Computed values

zincblende indium monophosphide, C_P-P_In complex, charge 0, spin 1/2, about Cs symmetry, nucleus: P with 3 In at 2.56 to 2.58 Å and 1 P at 2.60 Å, with the most spin
functional: DFT-HSE06
remark: the isotropic part lacks core polarization
isotropic ³¹P hyperfine coupling a: 800 MHz
axial ³¹P hyperfine coupling b (A∥ = a + 2b): 66.1 MHz

bare Mo(110), surface Mo atom (bonded to 10 Mo, and to O of the adsorbate; 0.1 Å above the adsorbate-free surface's top heavy atom; one of 2 alike) beside intact adsorbed tBuOH, coverage 0.89 per nm²
functional: r2SCAN+rVV10
shortest bond length Mo-Mo: 2.67 Å
longest bond length Mo-Mo: 3.18 Å
bond length Mo-O (to the adsorbate): 2.40 Å